First-principles data

[r2SCAN] melt-quenched amorphous InGaZnO4 (quench rate 3 K/ps), O atom (neighbours Zn at 1.85 Å (which has 4 O), Ga at 1.91 Å (5 O), In at 2.21 Å (6 O); 2.18 Å from the defect) at an O vacancy holding one H (charge +1; as H on metal; the missing O was bonded to 1 In, 1 Ga and 2 Zn; nearest metals Ga at 1.9 Å, Zn at 2.1 Å, Zn at 2.5 Å, In at 2.6 Å and Ga at 3.5 Å) (remark: such values missed their lab check; a learned potential made the glass): ¹⁷O NMR quadrupolar coupling parameter C_Q = -2.51 MHz, electric field gradient asymmetry parameter = 0.45